Simulation summary

| crystal | space group | system | method | remark | result | measured |
|---|---|---|---|---|---|---|
| Ba2AgIn2 | C2/m | (010) surface, 7.8 Å film | DFT (PBEsol) | - | N(E) within ~0.2 eV of E_F 0.674 states/eV per atom | - |
| Hg2NBr (bromide of Millon's base) | P63/mmc, hexagonal | S_Br center (11-fold site), 1 in 8 | optPBE-vdW | - | total spin magnetic moment of the cell 1 μB; maximum site-projected spin moment 0.496 μB | - |
| Ni2MnGa | I4/mmm | (100) surface, 7.5 Å film | DFT-LDA | - | net spin moment 1.0 μ_B/atom | - |
| mixed-valence perovskite AuCsBr3(100) surface | - | 15.3 Å film | DFT (r2SCAN) | - | calculated minimum direct energy gap 1.170 eV | bulk AuCsBr3 (distorted perovskite, I4/mmm): optical gap 1.6 eV (optical reflectivity) |
| PtRb3H5 | P4/mbm, tetragonal | V_H^{×} center (6-fold site), 36-atom cell | LC-ωPBE | - | calculated electronic gap between occupied and empty levels 5.025 eV; total spin magnetic moment of the cell 1 μB; maximum site-projected spin moment 0.020 μB | - |
| InAlI4 | P21/m | neutral In interstitial, 24-atom cell, from the pure elements | DFT-LDA | doubtful: it includes the strain energy of another functional's geometry | defect formation enthalpy ΔH_f 1.2 eV | - |
| alpha-manganese molybdate | - | Al_Mn center (site 2 of 2), 25% Al | DFT (PBEsol) | not the ground state | total spin magnetic moment of the cell 14 μB; maximum site-projected spin moment 3.937 μB | - |
| Ge11Si | Pm | neutral Ge vacancy (site 3 of 11), 48-atom cell | DFT (r2SCAN) | - | mean outward displacement of first-shell atoms from the defect site -0.266 Å; maximum host-atom displacement 0.317 Å | - |
| Ga2Te5 | Cmc21 | - | r2SCAN+D3(BJ) | - | formation energy from the elements -0.3 eV/atom | - |
| Sn2S3Se | P3m1, trigonal | Al_Sn center (next to 6 S), 1 in 8 | r2SCAN+D3(BJ) | - | lattice parameter a 3.695 Å; c lattice constant 11.55 Å; mean dopant–neighbour distance over the 6 closest atoms 2.467 Å; volume change per atom -4.492 % | - |
| Y2CI2 | P-3m1, trigonal | two-dimensional crystal, 3 layers | r2SCAN+D3(BJ) | - | energy of cleavage 0.3 J/m² | - |
| AgCo5Ti4(110) surface | P4/mmm, tetragonal | 8.4 Å film | r2SCAN+rVV10 | - | workfunction 4.4 eV | - |
| CuPt2Co | I4/mmm, tetragonal | - | DFT (PBEsol) | - | longitudinal sound velocity v_l (polycrystalline) 4.732 km s⁻¹; transverse acoustic velocity v_T in polycrystalline form 2.406 km s⁻¹; Debye temperature from elastic constants 340.4 K | - |
| Hg2Ba(110) surface | Imma, orthorhombic | 4.3 Å film | DFT (PBEsol) | doubtful | N(E) within ~0.2 eV of E_F 0.565 states/eV per atom | - |
| ZrTl2F6(10-10) surface | P-3m1, trigonal | 10.5 Å film | hybrid DFT (HSE06) | - | ionization potential 8.2 eV | - |
| Y2GeCl2 | R-3m | - | vdW-DF | - | calculated minimum direct energy gap 0.650 eV | - |
| Ti3Ta4SiC4 | P3m1 | Hf substituting for Ta (site 1 of 4), 1 in 16 | DFT (PBEsol) | - | substitutional energy -0.3 eV | - |
| Sr5Si4 | - | thin film exposing the (010) face, about 7 Å thick, with Ba for the outermost Sr | DFT (PBEsol) | - | workfunction 2.9 eV | - |
| IrCuAl2 | Cmme | Sn substituting for Al (12-fold site), 1 in 24 | DFT-LDA | doubtful: it includes the strain energy of another functional's geometry | substitutional energy 2.6 eV | - |
| Tl5LaS4(100) surface | C2/m, monoclinic | 16.6 Å film | PET-OMat-S (machine-learned potential) | - | γ_surf 0.0 J/m² | - |
| Mo2TiSe2Te4 | P3m1, trigonal | Bi_Te center (site 2 of 4), 1 in 16 | r2SCAN+rVV10 | doubtful: the moment doesn't fit the electron count, so bands are partly filled on this k-mesh | total spin magnetic moment of the cell 1.132 μB; maximum site-projected spin moment 0.163 μB | - |
| CoPt3Ni3 | - | (010) film, about 7 Å thick (on the ordered crystal's own axes), with Au for the outermost Pt | HSEsol | - | calculated band gap E_g 0.0 eV | - |
| Ti4HfTe10 | P-3m1, trigonal | Se_Te center (site 5 of 5), 1 in 30 | r2SCAN+D3(BJ) | - | N(E) within ~0.4 eV of E_F 0.449 states/eV per atom | - |
| Pd2Pt7 | P-31m, trigonal | - | DFT (r2SCAN) | - | volume 15 Å3/atom | - |